At the harmonic transition-state theory on RPBE//rev-vdW-DF2 level, the reaction TiF* → Ti* + F* on Si/Ti-terminated C54-TiSi2(131) (axes a < b < c) shows a log10 of the forward rate constant in s⁻¹ at 200 °C of 0.8, a log10 of the forward rate constant in s⁻¹ at 300 °C of 2.9, a log10 of the forward rate constant in s⁻¹ at 400 °C of 4.5 and a lg(k_rev/s⁻¹) at 300 °C, site-normalised, unit coverages of 7.0.
According to DD-RSH-CAM, a substitutional magnesium atom (Mg_Si) in Si (silicon) (remark: a charge may not be stable) has a (−1/−2) defect level above the top of the valence band of 0.93 eV and a (−1/−2) defect level below the bottom of the conduction band of 0.16 eV.
According to B2GP-PLYP-D3(BJ)//ωB97X-D3(BJ), the gas-phase ion-pair formation e⁻ + TeH(OEt) → TeH⁻ + OEt⁺ (rearranged) + e⁻ (remark: not checked against measurements) has a thermochemical threshold at 0 K of 6.37 eV.
According to detailed balance with unit sticking on optB88-vdW//rev-vdW-DF2, CoI₂ on Co/Si-terminated CoSi(100) (remark: the same calculation in rev-vdW-DF2 missed its lab check on binding energies) has a desorption rate constant at 200 °C, log10(k/s⁻¹) of -27.5, a desorption rate constant at 300 °C, log10(k/s⁻¹) of -19.6 and a desorption rate constant at 400 °C, log10(k/s⁻¹) of -14.0.
According to r2SCAN-D4/SMD//B3LYP-D4 with no outer waters, the aqueous conversion of [CoCl4(OH)]²⁻ (trigonal bipyramidal, quintet) to [CoCl4(OH)(H2O)]²⁻ (octahedral, quintet) (balanced by liquid water) (remark: not checked against measurements) has a standard Gibbs energy difference (products − reactants) at 25 °C of 21.7 kJ/mol.
According to rev-vdW-DF2, the reaction H2* → 2 H* on Ni/Si-terminated NiSi(111) precovered with 10.4 Si per nm² (in-plane cell area 1.16 nm²) (remark: this method missed its lab check on clean surfaces' barriers) has an activation barrier relative to the adsorbed reactant of 0.37 eV, a reverse activation energy relative to the separately adsorbed products of 1.65 eV, a transition-state energy relative to the gas-phase reactant of 0.29 eV and a change in apparent activation energy relative to the clean surface, both measured from the gas phase of 0.17 eV.
According to scalar-relativistic LDA, an isolated pair of neutral Sc and Pt atoms (lowest electronic state found, head-on collision, by centre-of-mass energy) (remark: not checked against measurements; lacks spin-orbit coupling, which matters here) has a distance of closest approach at 1 eV of 1.577 Å, a distance of closest approach at 3 eV of 1.538 Å, a distance of closest approach at 10 eV of 1.439 Å, a distance of closest approach at 30 eV of 1.285 Å and a distance of closest approach at 100 eV of 1.064 Å.
According to r2SCAN+rVV10//rev-vdW-DF2, *SiH₃SiHSiH₃ decomposition to *SiH₃SiH + *SiH₃ over the Si-terminated (021) facet of ZrSi₂ (lattice constants c < a < b) (remark: not checked against measurements; a bond is so stretched that an adsorbate may be little more than its pieces) has a reaction energy for separately adsorbed reactants and products of -1.02 eV.